According to PBEsol + transition-state theory with r2SCAN vibrations, Ta2Si (ditantalum silicide) [I4/mcm, tetragonal] (no deviation from stoichiometry) (remark: the same calculation in r2SCAN missed its lab check on diffusion in compounds; a lower path may exist) has an Arrhenius activation energy of the c-axis mass-transport diffusion coefficient of Ta (not the tracer coefficient) at 300 °C of 5.83 eV, a lg D of Ta parallel to c at 100 °C, mass-transport diffusivity rather than tracer diffusivity, D in cm² s⁻¹ of -79.3, a lg D of Ta parallel to c at 300 °C, mass-transport diffusivity rather than tracer diffusivity, D in cm² s⁻¹ of -51.9 and a lg D of Ta parallel to c at 400 °C, mass-transport diffusivity rather than tracer diffusivity, D in cm² s⁻¹ of -44.3.
According to RPBE + transition-state theory with r2SCAN vibrations, Al3Ta [I4/mmm] (0.2 at.% excess Al, D022 structure) (remark: the same calculation in r2SCAN missed its lab check on diffusion in compounds; a lower path may exist) has a local Arrhenius slope −kB ∂ln D/∂(1/T) at 300 °C for net-transport, non-tracer D of Ta within the basal plane of 3.93 eV, a common logarithm of the basal-plane net-transport diffusivity (not the tracer value) of tantalum in cm²/s at 100 °C of -54.2, a common logarithm of the basal-plane net-transport diffusivity (not the tracer value) of tantalum in cm²/s at 300 °C of -35.7 and a common logarithm of the basal-plane net-transport diffusivity (not the tracer value) of tantalum in cm²/s at 400 °C of -30.6.
According to PBEsol + transition-state theory with r2SCAN vibrations, TaSi2 (tantalum disilicide) [P6222, hexagonal] (0.2 at.% Ta-rich) (remark: the same calculation in r2SCAN missed its lab check on diffusion in compounds; a lower path may exist) has a local Arrhenius slope −kB ∂ln D/∂(1/T) at 300 °C for net-transport, non-tracer D of Ta within the basal plane of 2.28 eV, a common logarithm of the basal-plane net-transport diffusivity (not the tracer value) of tantalum in cm²/s at 100 °C of -35.4, a common logarithm of the basal-plane net-transport diffusivity (not the tracer value) of tantalum in cm²/s at 300 °C of -24.6 and a common logarithm of the basal-plane net-transport diffusivity (not the tracer value) of tantalum in cm²/s at 400 °C of -21.6.